First-principles data

When Cu at the Σ11 (332)[1-10] symmetric tilt grain boundary in bcc Mo (1.07 solute atoms per nm²) is calculated with DFT (r2SCAN) (remark: this method missed its lab check), the segregation energy from its most stable site in bulk Mo (negative if bound) (most stable site) is -1.10 eV.